Relaxed structures from a DFT study of interstitial O near the interface of Al2O3 on GaN(0001)

They can include metastable forms and reference structures, such as a clean host or a free molecule. Learned potentials proposed many of the starting structures, and made any amorphous part.

A periodic cell (Al52Ga75H4N75O80, charge +2), relaxed in r2SCAN:
286
Lattice="11.4785 0 0 -0.4415 11.47 0 -0.3313 -0.3754 23.6772" pbc="T T T"
N 5.596 3.249 0.003
N 8.738 2.474 0.12
N 2.528 4.014 0.091
N 10.956 4.805 0.117
N 7.856 5.488 0.067
N 10.043 7.876 0.128
N 6.954 8.572 0.142
N 0.821 10.127 0.084
N 6.545 0.185 0.232
N 0.34 1.71 0.196
N 4.747 6.273 0.178
N 1.683 7.077 0.235
N 3.907 9.377 0.187
N 9.165 10.916 0.289
Ga 5.166 1.499 0.685
Ga 2.164 2.204 0.703
Ga 7.351 3.744 0.69
Ga 9.581 6.066 0.733
Ga 8.303 0.747 0.846
Ga 10.472 3.033 0.761
Ga 4.312 4.48 0.754
Ga 1.224 5.26 0.788
Ga 6.556 6.766 0.759
Ga 3.477 7.589 0.806
Ga 0.314 8.372 0.771
Ga 8.698 9.09 0.821
Ga 5.67 9.84 0.816
Ga 2.565 10.645 0.762
Ga 10.973 11.362 0.806
N 5.19 1.449 2.679
N 2.116 2.209 2.68
N 10.505 2.986 2.72
N 7.399 3.734 2.692
N 4.308 4.498 2.721
N 1.231 5.274 2.735
N 9.619 6.042 2.712
N 6.531 6.798 2.727
N 0.348 8.338 2.731
N 2.551 10.631 2.726
N 10.958 11.389 2.749
N 8.29 0.701 2.779
N 3.436 7.572 2.75
N 8.732 9.097 2.768
N 5.652 9.865 2.76
Ga 5.646 3.222 3.339
Ga 7.855 5.511 3.339
Ga 6.515 0.19 3.37
Ga 3.438 0.943 3.351
Ga 0.357 1.71 3.361
Ga 8.736 2.489 3.372
Ga 2.549 3.983 3.358
Ga 10.94 4.767 3.366
Ga 4.767 6.281 3.351
Ga 1.668 7.056 3.375
Ga 10.063 7.814 3.371
Ga 6.971 8.576 3.385
Ga 3.879 9.36 3.372
Ga 0.798 10.112 3.386
Ga 9.184 10.884 3.382
N 6.519 0.185 5.319
N 3.424 0.941 5.309
N 0.347 1.699 5.32
N 8.742 2.473 5.328
N 5.642 3.228 5.299
N 2.537 3.988 5.318
N 10.939 4.757 5.326
N 7.852 5.523 5.298
N 4.758 6.294 5.306
N 1.66 7.048 5.328
N 10.062 7.814 5.326
N 6.97 8.594 5.333
N 3.869 9.359 5.323
N 0.783 10.107 5.336
N 9.184 10.883 5.336
Ga 7.405 3.747 5.949
Ga 4.31 4.506 5.927
Ga 6.529 6.803 5.942
Ga 3.426 7.571 5.948
Ga 11.388 -0.079 5.987
Ga 8.288 0.686 5.964
Ga 5.184 1.452 5.954
Ga 2.1 2.207 5.979
Ga 10.507 2.973 5.979
Ga 1.218 5.269 5.982
Ga 9.608 6.033 5.961
Ga 0.34 8.327 5.983
Ga 8.743 9.098 5.971
Ga 5.634 9.874 5.959
Ga 2.541 10.632 5.973
N -0.074 -0.1 7.941
N 8.293 0.665 7.914
N 5.177 1.445 7.897
N 2.097 2.196 7.936
N 10.521 2.951 7.937
N 7.415 3.737 7.897
N 4.313 4.507 7.868
N 9.607 6.019 7.91
N 6.54 6.812 7.885
N 3.422 7.569 7.893
N 0.345 8.308 7.934
N 8.764 9.088 7.918
N 5.631 9.879 7.904
N 2.532 10.623 7.92
N 1.215 5.257 7.95
Ga 8.741 2.448 8.545
Ga 5.638 3.228 8.51
Ga 2.572 3.975 8.547
Ga 4.769 6.296 8.489
Ga 6.979 8.611 8.521
Ga 3.865 9.354 8.545
Ga 6.515 0.195 8.568
Ga 3.426 0.923 8.59
Ga 0.35 1.662 8.635
Ga 10.907 4.745 8.585
Ga 7.843 5.525 8.559
Ga 1.676 7.049 8.58
Ga 10.066 7.784 8.589
Ga 0.79 10.076 8.616
Ga 9.197 10.874 8.584
N 5.63 3.246 10.43
N 4.775 6.316 10.405
N 6.981 8.664 10.446
N 6.487 0.243 10.511
N 3.4 0.914 10.536
N 8.742 2.447 10.477
N 2.598 3.97 10.5
N 7.808 5.531 10.514
N 10.066 7.751 10.534
N 3.849 9.363 10.477
N 9.216 10.88 10.524
N 0.344 1.626 10.621
N 10.873 4.742 10.553
N 1.691 7.022 10.554
N 0.798 10.01 10.571
Ga 1.22 5.211 11.017
Ga 7.39 3.717 11.055
Ga 4.372 4.554 11.076
Ga 6.499 6.867 11.078
Ga 3.478 7.579 11.1
Ga 8.763 9.107 11.101
Ga 5.621 9.919 11.088
Ga 8.278 0.67 11.188
Ga 5.139 1.517 11.185
Ga 2.122 2.206 11.203
Ga 10.476 2.926 11.151
Ga 2.532 10.601 11.215
Ga 9.528 6.022 11.277
Ga 0.332 8.233 11.265
Ga -0.515 11.264 11.309
H 8.33 0.605 12.72
O 1.115 5.022 12.846
O 6.552 7.395 12.832
O 7.322 3.349 12.868
O 4.783 4.782 12.902
O 3.846 7.483 12.897
O 9.054 8.947 12.921
O 5.292 9.993 12.89
O 4.767 1.941 12.952
O 1.847 2.442 13.031
O 10.409 3 13.077
O 9.015 6.136 13.116
O -0.26 10.678 13.088
O 2.532 10.808 13.082
O 0.217 7.841 13.157
Al 5.609 3.308 13.744
Al 8.102 7.67 13.669
Al 0.534 3.568 13.796
Al 5.253 8.379 13.823
Al 8.738 2.885 13.882
Al 4.007 6.039 13.936
Al 0.844 6.375 13.945
Al 4.127 10.906 13.975
Al 10.55 9.182 14.074
Al 1.122 11.104 14.306
Al 2.878 2.373 14.502
O 8.675 1.328 14.763
O -0.288 5.246 14.842
O 2.41 6.198 14.797
Al 9.342 5.729 14.875
O 6.946 8.622 14.866
O 5.564 0.456 15.014
O 4.122 3.618 14.967
O 4.208 9.412 14.986
O 5.072 6.847 15.055
O 9.652 7.612 15.087
O 3.083 0.7 15.181
O 0.421 0.768 15.152
O 6.655 2.967 15.218
O 8.982 4.021 15.161
O 9.425 10.213 15.215
O 1.39 3.113 15.348
O 0.668 9.605 15.258
Al 10.148 0.465 15.378
Al 7.042 1.167 15.616
O 7.536 5.955 15.614
Al 7.931 9.65 15.962
Al 6.476 7.307 16.127
Al 7.46 4.226 16.253
Al 4.539 0.822 16.511
Al 0.643 1.943 16.618
Al -0.19 5.055 16.65
Al 2.397 6.483 16.552
O 7.288 11.121 16.583
Al 4.351 3.966 16.7
Al 4.031 9.153 16.68
O 10.361 1.339 16.879
Al 9.59 7.621 16.947
O 2.54 8.215 16.883
Al 0.923 9.11 16.935
O 9.711 5.837 16.998
O 0.731 6.457 16.993
O 7.952 8.269 17.101
O 6.158 1.425 17.227
O 3.827 2.362 17.233
O 5.933 4.536 17.334
O 5.298 8.043 17.345
O 3.249 5.205 17.416
O -0.054 3.502 17.455
O 10.704 8.873 17.515
O 3.982 10.748 17.474
O 8.506 3.78 17.71
Al 9.611 2.455 17.982
Al 7.192 0.388 18.125
O 1.546 1.412 18.119
O 1.538 9.895 18.477
Al 9.033 5.199 18.697
O 8.469 1.324 18.79
Al 3.29 2.307 18.913
O 9.626 7.003 19.013
Al 5.049 7.683 19.064
Al 1.563 0.009 19.235
Al 5.891 4.624 19.158
Al 10.271 9.432 19.209
O 8.657 10.356 19.234
O 2.147 3.666 19.333
O 5.943 10.778 19.267
Al 0.344 3.444 19.367
O 10.761 4.928 19.378
Al 2.982 5.285 19.379
O 4.678 6.004 19.425
O 3.737 8.831 19.443
Al 4.135 10.664 19.372
O -0.598 11.095 19.401
O 10.582 2.22 19.492
O 1.767 6.618 19.487
O 3.427 0.618 19.608
O 4.79 3.282 19.642
Al 1.939 8.456 19.644
Al 9.84 0.568 19.674
O 7.529 5.13 19.706
Al -0.064 6.593 19.798
Al 7.202 9.651 19.811
O 9.204 8.04 19.937
O 6.46 8.109 19.94
O 0.139 8.414 19.965
O 1.624 -0.22 21.176
O 0.546 3.626 21.31
O 3.06 5.115 21.311
O 4.011 10.638 21.347
O 9.325 0.687 21.425
O 6.709 2.09 21.371
Al 5.223 2.956 21.534
O 10.775 6.294 21.493
O 2.014 8.7 21.475
O 3.429 2.301 21.584
O 8.963 3.859 21.585
O 5.789 4.755 21.562
O 7.383 9.693 21.594
Al 3.212 0.482 21.686
Al 7.577 5.102 21.663
O 10.156 9.427 21.734
O 7.938 6.852 21.788
O 4.809 7.643 21.753
Al 0.516 9.691 21.832
Al 8.334 2.149 21.895
Al 2.239 3.639 21.872
Al 10.612 4.521 21.907
Al 9.587 7.593 21.87
Al 6.622 8.062 21.86
Al 4.478 5.897 21.984
Al 3.658 9.015 21.997
Al 8.82 10.539 22.143
H 6.235 -0.205 22.886
H -0.01 1.312 22.851
H 1.353 6.717 22.89
N 3.11 0.525 23.674

A periodic cell (Al52Ga75H4N75O80, charge -1, net moment 1 μB), relaxed in r2SCAN:
286
Lattice="11.4785 0 0 -0.4415 11.47 0 -0.3313 -0.3754 23.6772" pbc="T T T"
N 5.566 3.233 0.01
N 8.702 2.434 0.135
N 2.509 3.997 0.075
N 10.932 4.743 0.144
N 7.834 5.443 0.089
N 0.827 10.04 0.072
N 0.321 1.664 0.187
N 4.731 6.266 0.189
N 6.956 8.538 0.165
N 3.914 9.361 0.195
N 6.519 0.161 0.257
N 1.676 7.032 0.252
N 10.026 7.777 0.319
N 9.125 10.85 0.266
Ga 5.147 1.474 0.683
Ga 2.144 2.177 0.683
Ga 7.322 3.703 0.718
Ga 10.946 11.292 0.729
Ga 8.293 0.691 0.848
Ga 10.448 2.965 0.774
Ga 4.292 4.462 0.759
Ga 1.205 5.217 0.804
Ga 9.55 5.949 0.838
Ga 6.55 6.734 0.776
Ga 3.466 7.575 0.821
Ga 0.332 8.322 0.818
Ga 5.674 9.814 0.842
Ga 2.556 10.615 0.758
Ga 8.678 9.068 0.875
N 5.172 1.426 2.682
N 2.1 2.186 2.667
N 10.486 2.947 2.731
N 7.379 3.705 2.715
N 4.289 4.479 2.728
N 1.211 5.245 2.75
N 6.518 6.771 2.746
N 2.537 10.61 2.723
N 10.941 11.351 2.715
N 8.278 0.669 2.787
N 9.597 5.986 2.782
N 3.421 7.554 2.763
N 0.34 8.306 2.766
N 8.714 9.068 2.812
N 5.64 9.838 2.781
Ga 3.419 0.924 3.346
Ga 0.341 1.665 3.344
Ga 5.62 3.199 3.346
Ga 6.499 0.17 3.374
Ga 8.713 2.458 3.381
Ga 2.532 3.958 3.361
Ga 10.93 4.721 3.395
Ga 7.821 5.478 3.377
Ga 4.748 6.263 3.361
Ga 1.657 7.028 3.393
Ga 10.047 7.783 3.389
Ga 6.951 8.552 3.411
Ga 3.861 9.345 3.38
Ga 0.779 10.095 3.383
Ga 9.175 10.863 3.389
N 6.507 0.167 5.328
N 3.411 0.922 5.31
N 0.336 1.673 5.314
N 8.728 2.451 5.342
N 5.629 3.209 5.31
N 2.527 3.967 5.325
N 7.835 5.499 5.331
N 4.747 6.277 5.32
N 1.652 7.025 5.345
N 10.051 7.789 5.346
N 3.857 9.342 5.333
N 0.772 10.087 5.338
N 9.173 10.863 5.347
N 10.931 4.729 5.35
N 6.956 8.573 5.358
Ga 4.302 4.486 5.929
Ga 8.279 0.661 5.969
Ga 5.174 1.431 5.954
Ga 2.089 2.183 5.974
Ga 10.499 2.942 5.98
Ga 7.394 3.719 5.963
Ga 1.212 5.245 5.989
Ga 9.6 6.006 5.971
Ga 6.519 6.781 5.958
Ga 3.419 7.552 5.953
Ga 0.332 8.305 5.986
Ga 8.736 9.075 5.978
Ga 5.625 9.856 5.966
Ga 2.529 10.613 5.971
Ga 10.938 11.366 5.987
N -0.087 -0.113 7.945
N 8.28 0.653 7.927
N 5.163 1.437 7.902
N 2.085 2.185 7.938
N 10.508 2.938 7.943
N 7.404 3.725 7.917
N 4.306 4.5 7.875
N 9.597 6.007 7.924
N 6.533 6.804 7.904
N 3.415 7.561 7.902
N 0.336 8.299 7.942
N 8.755 9.077 7.931
N 5.622 9.873 7.916
N 2.519 10.614 7.923
N 1.206 5.248 7.961
Ga 8.729 2.436 8.548
Ga 5.622 3.219 8.511
Ga 2.561 3.968 8.536
Ga 4.759 6.292 8.49
Ga 6.968 8.607 8.526
Ga 3.852 9.351 8.541
Ga 6.498 0.194 8.571
Ga 3.413 0.914 8.581
Ga 0.333 1.651 8.623
Ga 10.895 4.735 8.583
Ga 7.833 5.518 8.567
Ga 1.667 7.045 8.578
Ga 10.055 7.775 8.591
Ga 0.777 10.069 8.614
Ga 9.184 10.865 8.586
N 5.62 3.241 10.441
N 4.775 6.32 10.409
N 6.466 0.256 10.524
N 3.389 0.909 10.537
N 8.737 2.441 10.487
N 2.596 3.971 10.493
N 7.807 5.527 10.532
N 10.059 7.745 10.544
N 6.977 8.665 10.458
N 3.844 9.368 10.478
N 9.207 10.878 10.534
N 0.328 1.619 10.613
N 10.87 4.736 10.559
N 1.692 7.023 10.561
N 0.788 10.008 10.577
Ga 7.388 3.71 11.046
Ga 1.22 5.209 11.003
Ga 10.474 2.92 11.148
Ga 4.371 4.557 11.062
Ga 6.502 6.865 11.085
Ga 3.484 7.583 11.092
Ga 8.763 9.102 11.107
Ga 5.617 9.922 11.075
Ga 8.27 0.66 11.191
Ga 5.113 1.524 11.192
Ga 2.105 2.202 11.163
Ga 2.525 10.594 11.209
Ga 9.531 6.015 11.29
Ga 0.329 8.227 11.259
Ga -0.519 11.257 11.312
H 8.299 0.592 12.723
O 1.121 5.026 12.835
O 6.588 7.392 12.845
O 7.321 3.345 12.865
O 4.826 4.819 12.884
O 3.894 7.517 12.889
O 9.071 8.965 12.932
O 5.31 10.016 12.883
O 4.681 2.024 12.971
O 1.838 2.432 12.985
O 10.42 3.007 13.084
O 9.053 6.14 13.149
O -0.25 10.697 13.107
O 2.542 10.795 13.084
O 0.226 7.841 13.155
Al 5.625 3.354 13.744
Al 8.144 7.672 13.685
Al 0.562 3.571 13.782
Al 5.3 8.407 13.816
Al 8.75 2.922 13.887
Al 4.057 6.071 13.913
Al 0.858 6.38 13.936
Al 4.133 10.911 13.976
Al 10.565 9.188 14.102
Al 1.135 11.09 14.325
Al 2.968 2.368 14.381
O 8.69 1.349 14.742
O 2.453 6.207 14.742
O 4.144 3.667 14.95
O -0.245 5.25 14.854
Al 9.378 5.766 14.944
O 6.968 8.643 14.853
O 5.584 0.498 14.97
O 4.265 9.436 14.987
O 3.135 0.711 15.144
O 5.086 6.872 15.073
O 9.645 7.662 15.115
O 0.48 0.755 15.212
O 6.669 2.998 15.214
O 8.974 4.055 15.163
O 0.691 9.566 15.249
O 9.461 10.278 15.23
O 1.468 3.11 15.286
Al 10.194 0.536 15.381
Al 7.062 1.189 15.575
O 7.541 5.981 15.649
Al 7.981 9.655 15.938
Al 6.505 7.348 16.14
Al 7.464 4.256 16.267
Al 4.548 0.869 16.481
Al 2.471 6.556 16.474
O 7.272 11.112 16.532
Al 0.706 2.054 16.605
Al 4.323 4.012 16.683
Al -0.099 5.192 16.663
Al 4.096 9.199 16.682
O 10.382 1.611 16.764
O 0.757 6.71 16.801
O 9.757 5.858 16.942
O 2.643 8.25 16.85
Al 0.933 8.952 16.904
Al 9.587 7.634 17.104
O 7.949 8.295 17.087
O 6.18 1.459 17.186
O 3.839 2.404 17.214
O 5.906 4.569 17.324
O 3.19 5.243 17.395
O 5.341 8.083 17.363
O 3.995 10.795 17.445
O 0.18 3.676 17.474
O 10.725 8.913 17.524
O 8.514 3.861 17.744
Al 9.537 2.48 18.005
Al 7.173 0.373 18.057
O 1.59 1.455 18.1
O 1.531 9.83 18.469
O 8.514 1.221 18.699
Al 9.05 5.365 18.715
Al 3.282 2.347 18.894
O 9.642 7.172 19.015
Al 5.858 4.663 19.146
Al 5.087 7.725 19.086
Al 1.552 0.001 19.151
Al 10.257 9.418 19.214
O 5.916 10.824 19.222
O -0.627 11.134 19.16
O 8.65 10.228 19.338
Al 0.327 3.518 19.356
O 2.148 3.712 19.378
O 10.719 4.984 19.416
Al 2.91 5.367 19.384
O 4.632 6.052 19.4
O 3.752 8.857 19.428
Al 4.122 10.697 19.354
O 10.571 2.259 19.452
O 1.626 6.689 19.456
O 3.498 0.672 19.555
O 4.768 3.325 19.625
Al 9.858 0.554 19.709
O 7.496 5.159 19.702
Al 1.925 8.49 19.679
Al -0.257 6.707 19.873
O 6.531 8.134 19.942
Al 7.107 9.753 19.92
O 0.063 8.555 20.19
O 1.737 -0.203 21.033
O 9.104 0.705 21.349
O 6.656 2.163 21.337
O 0.518 3.616 21.307
O 3.005 5.192 21.315
O 4.035 10.664 21.328
Al 5.173 2.992 21.532
O 2.074 8.719 21.477
O 9.351 8.874 21.467
Al 3.25 0.513 21.645
O 3.413 2.336 21.57
O 8.922 3.834 21.595
O 5.727 4.776 21.563
O 10.721 6.237 21.579
Al 7.518 5.044 21.656
O 4.825 7.662 21.737
O 7.058 9.878 21.68
O 10.503 10.584 21.722
O 7.862 6.785 21.786
Al 0.581 9.757 21.791
Al 8.253 2.138 21.92
Al 2.214 3.669 21.853
Al 10.574 4.455 21.939
Al 6.63 8.107 21.89
Al 4.445 5.933 22.008
Al 3.701 9.05 22.011
Al 8.747 10.483 22.08
Al 9.483 7.328 22.186
H -0.046 1.258 22.843
H 6.244 -0.275 22.914
H 1.344 6.685 22.909
N 3.089 0.502 23.641

A periodic cell (Al52Ga75H4N75O80, charge -2), relaxed in r2SCAN:
286
Lattice="11.4785 0 0 -0.4415 11.47 0 -0.3313 -0.3754 23.6772" pbc="T T T"
N 2.524 4.025 0.072
N 10.952 4.79 0.12
N 7.848 5.504 0.067
N 6.962 8.561 0.148
N 0.83 10.111 0.074
N 6.534 0.187 0.229
N 0.331 1.702 0.207
N 8.717 2.497 0.179
N 4.742 6.288 0.175
N 3.903 9.375 0.164
N 9.149 10.904 0.248
N 1.677 7.077 0.259
N 10.034 7.793 0.377
Ga 5.152 1.494 0.647
Ga 2.154 2.208 0.683
Ga 7.33 3.757 0.7
Ga 4.303 4.488 0.747
Ga 2.557 10.645 0.739
Ga 8.307 0.732 0.83
Ga 10.472 3.019 0.779
Ga 1.216 5.254 0.793
Ga 9.565 5.98 0.83
Ga 6.557 6.772 0.767
Ga 3.476 7.594 0.811
Ga 0.336 8.381 0.838
Ga 5.672 9.836 0.8
Ga 10.955 11.337 0.776
Ga 8.683 9.107 0.865
N 5.182 1.45 2.658
N 2.113 2.211 2.669
N 10.504 2.98 2.738
N 7.385 3.74 2.704
N 4.302 4.503 2.718
N 1.225 5.273 2.745
N 6.528 6.798 2.74
N 2.549 10.633 2.716
N 10.951 11.38 2.739
N 8.287 0.697 2.776
N 9.608 6.007 2.785
N 3.435 7.575 2.756
N 0.356 8.339 2.782
N 8.721 9.102 2.807
N 5.646 9.863 2.753
Ga 3.434 0.946 3.337
Ga 5.63 3.221 3.332
Ga 6.507 0.192 3.354
Ga 0.354 1.699 3.351
Ga 8.722 2.488 3.364
Ga 2.545 3.984 3.355
Ga 10.944 4.752 3.399
Ga 7.832 5.507 3.373
Ga 4.761 6.285 3.355
Ga 1.672 7.053 3.393
Ga 10.054 7.809 3.379
Ga 6.956 8.581 3.397
Ga 3.873 9.368 3.369
Ga 0.798 10.123 3.394
Ga 9.179 10.891 3.392
N 6.518 0.183 5.314
N 3.425 0.938 5.303
N 0.35 1.692 5.317
N 8.74 2.47 5.329
N 5.64 3.225 5.298
N 2.54 3.985 5.32
N 7.846 5.521 5.326
N 4.759 6.294 5.314
N 1.666 7.044 5.346
N 10.062 7.81 5.341
N 6.967 8.592 5.347
N 3.869 9.359 5.327
N 0.786 10.108 5.346
N 9.186 10.882 5.348
N 10.946 4.75 5.354
Ga 5.187 1.446 5.947
Ga 7.407 3.738 5.95
Ga 4.316 4.503 5.925
Ga 11.392 -0.085 5.992
Ga 8.289 0.68 5.961
Ga 2.105 2.201 5.971
Ga 10.511 2.96 5.977
Ga 1.228 5.263 5.991
Ga 9.611 6.028 5.969
Ga 6.53 6.801 5.955
Ga 3.434 7.57 5.955
Ga 0.344 8.323 5.987
Ga 8.746 9.093 5.976
Ga 5.637 9.872 5.961
Ga 2.545 10.63 5.974
N -0.073 -0.103 7.95
N 8.296 0.662 7.916
N 5.178 1.446 7.894
N 2.1 2.196 7.932
N 10.524 2.946 7.937
N 7.419 3.738 7.899
N 4.319 4.512 7.869
N 9.61 6.021 7.919
N 6.544 6.816 7.899
N 3.432 7.573 7.904
N 0.349 8.31 7.944
N 8.766 9.087 7.928
N 5.636 9.878 7.91
N 2.534 10.623 7.925
N 1.223 5.259 7.96
Ga 8.741 2.448 8.535
Ga 5.64 3.232 8.5
Ga 2.577 3.974 8.54
Ga 4.775 6.301 8.498
Ga 6.982 8.615 8.534
Ga 3.868 9.363 8.548
Ga 6.513 0.198 8.561
Ga 3.425 0.926 8.582
Ga 0.352 1.66 8.629
Ga 10.908 4.746 8.576
Ga 7.844 5.527 8.564
Ga 1.682 7.057 8.582
Ga 10.067 7.787 8.598
Ga 0.791 10.079 8.625
Ga 9.197 10.871 8.591
N 5.642 3.249 10.42
N 4.793 6.319 10.418
N 6.488 0.244 10.506
N 3.402 0.915 10.532
N 8.747 2.446 10.466
N 2.612 3.967 10.495
N 10.884 4.739 10.541
N 7.817 5.529 10.521
N 10.073 7.751 10.546
N 6.994 8.663 10.465
N 3.86 9.376 10.486
N 9.22 10.873 10.537
N 0.352 1.621 10.616
N 1.709 7.029 10.56
N 0.802 10.014 10.589
Ga 1.234 5.212 10.994
Ga 10.486 2.921 11.126
Ga 7.402 3.713 11.052
Ga 4.389 4.549 11.066
Ga 6.523 6.866 11.108
Ga 3.503 7.588 11.101
Ga 8.777 9.097 11.138
Ga 5.638 9.918 11.087
Ga 8.284 0.666 11.173
Ga 5.146 1.52 11.166
Ga 2.129 2.204 11.198
Ga 2.539 10.606 11.219
Ga 9.543 6.014 11.284
Ga 0.343 8.229 11.276
Ga -0.511 11.26 11.329
H 8.314 0.62 12.702
O 1.123 5.012 12.813
O 4.753 1.983 12.913
O 7.331 3.328 12.864
O 4.807 4.786 12.895
O 6.62 7.392 12.864
O 3.929 7.524 12.89
O 5.348 10.002 12.899
O 1.835 2.428 13.026
O 10.411 2.97 13.043
O 9.083 8.948 12.959
O 9.056 6.102 13.11
O -0.269 10.705 13.123
O 2.551 10.815 13.096
O 0.241 7.832 13.156
Al 5.613 3.307 13.743
Al 0.513 3.576 13.775
Al 8.166 7.664 13.758
Al 8.753 2.827 13.861
Al 4.046 6.066 13.89
Al 0.837 6.355 13.933
Al 5.365 8.394 13.865
Al 4.147 10.862 13.963
Al 10.545 9.175 14.148
Al 1.119 11.126 14.343
Al 2.86 2.371 14.504
O 8.663 1.264 14.712
O 2.446 6.179 14.714
O -0.268 5.154 14.775
Al 9.343 5.646 14.88
O 6.988 8.575 14.937
O 5.467 0.525 14.974
O 4.116 3.6 14.971
O 4.266 9.408 14.994
O 5.059 6.809 15.083
O 9.697 7.54 15.082
O 0.394 0.725 15.241
O 3.013 0.724 15.223
O 6.645 2.928 15.208
O 9.02 3.915 15.168
O 0.716 9.58 15.219
O 1.367 3.109 15.325
Al 10.109 0.426 15.435
O 9.433 10.152 15.362
Al 7.015 1.111 15.545
O 7.506 5.798 15.452
Al 6.515 7.175 16.105
Al 7.485 4.157 16.244
Al 7.994 9.523 16.325
O 7.126 11.048 16.363
Al 4.549 0.845 16.529
Al 2.462 6.502 16.457
Al 0.62 1.99 16.636
Al -0.097 5.037 16.58
Al 4.353 3.983 16.697
Al 4.105 9.157 16.692
O 10.295 1.54 16.803
O 0.76 6.525 16.756
O 2.617 8.21 16.838
O 9.765 5.691 16.903
Al 0.972 9.022 16.867
Al 9.659 7.459 17.042
O 7.94 7.792 17.009
O 6.224 1.389 17.221
O 3.874 2.383 17.27
O 5.933 4.558 17.326
O 5.346 8.044 17.348
O 3.225 5.221 17.395
O 10.783 8.786 17.411
O 0.137 3.598 17.514
O 4.002 10.76 17.475
O 8.471 3.774 17.78
Al 7.25 0.213 18
O 1.586 1.46 18.11
Al 9.474 2.385 18.069
O 8.355 9.854 18.138
O 1.544 9.862 18.413
Al 9.057 5.315 18.697
O 8.532 1.074 18.814
Al 3.279 2.328 18.938
O 9.646 7.095 18.948
Al 10.097 9.542 18.913
O -0.224 -0.278 18.991
Al 1.522 -0.014 19.125
Al 5.127 7.727 19.081
Al 5.885 4.655 19.161
O 5.975 10.749 19.248
Al 0.327 3.514 19.368
O 2.162 3.718 19.38
Al 2.916 5.381 19.367
O 4.654 6.044 19.404
O 1.62 6.691 19.42
O 3.745 8.833 19.44
Al 4.172 10.671 19.384
O 10.553 2.272 19.5
O 10.706 4.957 19.496
O 3.41 0.61 19.601
Al 1.885 8.496 19.62
O 4.819 3.29 19.665
O 7.519 5.178 19.714
Al 7.373 9.699 19.728
Al 9.937 0.591 19.847
Al -0.269 6.739 19.813
O 6.582 8.133 19.922
O -0.005 8.607 20.015
O 9.022 10.283 20.253
O 1.511 -0.278 21.07
O 0.544 3.622 21.32
O 3.03 5.194 21.305
O 3.952 10.641 21.332
O 6.745 2.132 21.391
O 1.996 8.655 21.445
Al 5.239 2.965 21.536
Al 3.127 0.468 21.624
O 9.441 0.825 21.589
O 3.402 2.306 21.55
O 8.953 3.903 21.612
O 5.788 4.795 21.563
Al 7.586 5.153 21.646
O 10.798 6.336 21.574
O 4.833 7.664 21.716
O 7.165 9.807 21.657
Al 2.241 3.672 21.844
O 8.024 6.929 21.752
Al 6.641 8.134 21.838
Al 0.422 9.565 21.755
Al 10.614 4.535 21.887
Al 8.352 2.194 21.972
Al 4.477 5.929 21.985
Al 3.642 9.009 21.969
O 10.129 9.161 22.04
Al 8.79 10.466 22.039
Al 9.634 7.491 22.229
H 6.266 -0.245 22.886
H -0.066 1.313 22.864
H 1.337 6.729 22.916
N 3.08 0.527 23.63
N 5.246 2.884 23.666
